Q: What does PET-MAD-S 1.6+D3(BJ) (machine-learned potential) give for AlGaN2 (P3m1) (+2.4% biaxial strain in (0001), no Poisson relaxation)?
A: The energy difference ΔE with respect to the unstrained lattice is 18.32 meV per atom and the average of the two in-plane principal stresses (tension taken as positive) is 10.80 GPa.

Q: What does DFT-PBEsol give for Rh2PtRu3 (P3m1) ((0001) plane strained biaxially by -3%) (remark: doubtful: it includes the strain energy of another functional's geometry)?
A: The energy difference ΔE with respect to the unstrained lattice is 71.54 meV per atom.

Q: What does rev-vdW-DF2 give for BN (Fmm2) (-2% uniaxial strain along [001])?
A: The energy difference ΔE with respect to the unstrained lattice is 9.755 meV per atom and the uniaxial stress (+ tensile, − compressive) is -17.36 GPa.

Task: estimate the MACE-MPA-0 (machine-learned potential) result for η′-Sn5Cu6 ((001) plane strained biaxially by +1.5%).
Answer: energy difference ΔE with respect to the unstrained lattice 2.769 meV per atom and average of the two in-plane principal stresses (tension taken as positive) 1.575 GPa

Q: What does DFT-PBE give for SnGeO4 (Cmmm) (uniaxially strained by +1.6% along [100], zero transverse strain)?
A: The energy difference ΔE with respect to the unstrained lattice is 3.075 meV per atom and the uniaxial stress (+ tensile, − compressive) is 5.902 GPa.

Q: What does SevenNet-l3i5 (machine-learned potential) give for Ti2CaSrO6 (Cmmm) (+2% biaxial strain in (001), no Poisson relaxation)?
A: The energy difference ΔE with respect to the unstrained lattice is 10.69 meV per atom and the average of the two in-plane principal stresses (tension taken as positive) is 6.901 GPa.

Task: estimate the CHGNet 0.3.0 (machine-learned potential) result for epsilon-SnAg3 (Pmmn) ((010) plane strained biaxially by +1.6%).
Answer: energy difference ΔE with respect to the unstrained lattice 1.839 meV per atom and average of the two in-plane principal stresses (tension taken as positive) 0.971 GPa

Task: estimate the PET-OMat-S (machine-learned potential) result for olivine lithium manganese arsenate ([001] axis strained uniaxially by +0.5%) (remark: not the ground state).
Answer: energy difference ΔE with respect to the unstrained lattice 0.122 meV per atom and uniaxial stress (+ tensile, − compressive) 0.666 GPa

Task: estimate the PET-OMat-S (machine-learned potential) result for a sheet of VSn2S6 (+2% biaxial strain in its plane).
Answer: energy difference ΔE with respect to the unstrained lattice 7.416 meV per atom and mean in-plane 2D stress (positive = tensile) 1.509 N/m

Task: estimate the DFT-r2SCAN result for Ge5Si11 (Pm) (+2% biaxial strain in the (010) plane, other dimensions held).
Answer: energy difference ΔE with respect to the unstrained lattice 11.37 meV per atom and average of the two in-plane principal stresses (tension taken as positive) 4.246 GPa

Task: estimate the PET-MAD-S 1.6+D3(BJ) (machine-learned potential) result for YTaO4 (yttrium tantalate) (P21) (+1.12% shear, axes [001] and [010]).
Answer: energy difference ΔE with respect to the unstrained lattice 0.318 meV per atom and shearing stress 0.828 GPa

Q: What does DFT-PBE give for GaInPAs (Cm) ((001) plane strained biaxially by +1.5%)?
A: The energy difference ΔE with respect to the unstrained lattice is 3.628 meV per atom and the average of the two in-plane principal stresses (tension taken as positive) is 1.573 GPa.

Task: estimate the PET-OMat-S (machine-learned potential) result for Li3FeN2 (lithium iron nitride) (Ibam) ([010] axis strained uniaxially by +0.5%).
Answer: energy difference ΔE with respect to the unstrained lattice 0.147 meV per atom and uniaxial stress (+ tensile, − compressive) 1.047 GPa

Q: What does DFT-PBE give for ScTaO4 (Cmc21) (-0.8% biaxial strain in the (100) plane)?
A: The energy difference ΔE with respect to the unstrained lattice is 1.308 meV per atom and the average of the two in-plane principal stresses (tension taken as positive) is -1.595 GPa.

Q: What does DFT-PBE give for Cu2InGaO4 (Pmma) (+4.5% uniaxial strain along [001])?
A: The energy difference ΔE with respect to the unstrained lattice is 11.36 meV per atom and the uniaxial stress (+ tensile, − compressive) is 6.278 GPa.

Q: What does DFT (LDA) give for Sn2GeSi (R3m) (+1.2% biaxial strain in the (0001) plane)?
A: The energy difference ΔE with respect to the unstrained lattice is 3.149 meV per atom and the average of the two in-plane principal stresses (tension taken as positive) is 1.567 GPa.